{"compound": "NbSSe", "space_group": "P63mc", "method": "DFT (LDA)", "mean density of states in a window of roughly ±0.2 eV centred on EF [states/eV per atom]": 0.912}
{"compound": "NiCu", "system": "(001) film, about 8 Å thick ({311} on the underlying cubic axes), with Ag for the outermost Cu", "method": "DFT-PBE", "mean density of states in a window of roughly ±0.2 eV centred on EF [states/eV per atom]": 1.011, "spin polarisation of the electronic states near the Fermi level [%]": -52.68, "maximum spin magnetic moment on a single atom [μ_B]": 0.403}